Computed values

Compound  Symmetry  Case  Method  Remark  Formation energy with Fermi level in mid gap [eV]
MgCd3O4  P-43m  Li on Cd's site, in the growth that favours it most  r2SCAN with HSE06 band edges  -  1.52
B-Ta2O5  C2/c  B on Ta's site, in the growth that favours it most  r2SCAN with HSE06 band edges  -  2.35
Al2MgN4Si  I-42m, tetragonal  missing magnesium atom (VMg), Δμ at the growth limit of lowest defect ΔHf  r2SCAN with HSE06 band edges  further charges may be stable  4.24
CdCu2Se2SiTe2  Fmm2, orthorhombic  lithium substituting for cadmium (LiCd), Δμ at the growth limit of lowest defect ΔHf  r2SCAN+rVV10 with HSE06 band edges  -  0.09